Compound  Space group  measured  Method  Calculated band gap [eV]
stannite Cu2HgSnSe4  I-42m  band gap = 0.17 eV (tetragonal)  HSE12  0.71
tetragonal CsNa2CuO2  I4/mmm  -  DSH  5.20
MgPbSSe  C2/m  -  r2SCAN+rVV10+SOC  1.06
cubic BaAl2  Fd-3m  -  DFT (PBEsol)  0.00
hexagonal HfMnGe  P-62m  -  optB88-vdW  0.00
tetragonal TiZr  I4/mmm  -  HISS  0.00
monoclinic Pb5C2Ge3  Cm  -  DFT (PBEsol)  0.00
Ga2SnGeSe2  Cm  -  DFT (LDA)  0.00